Computed values

Ti3BeGe4Sb2 (P4/nmm, no. 129)
functional: r2SCAN
shear modulus: 88 GPa
Young modulus: 210 GPa

Ruddlesden-Popper barium orthostannate (I4/mmm, no. 139), (001) surface plane
functional: r2SCAN
ionisation energy: 3.8 eV

Si2C2O3F6 (P321)
functional: r2SCAN+rVV10
formation energy: -2.1 eV per atom

TeSe3 (P3121)
functional: r2SCAN+rVV10
B0: 22 GPa